- aqueous species Ca(H₂PO₄)(H₂O)₇⁺, dodecahedral, singlet, ligand bound by 1 phosphoryl O, protonated at phosphoryl O ×2; ligand, in any protonation state: phosphate: B3LYP-D4/C-PCM with no outer waters bond length from Ca to the ligand's phosphoryl O 2.464 Å, shortest bond length from Ca to water 2.437 Å, longest bond length from Ca to water 2.562 Å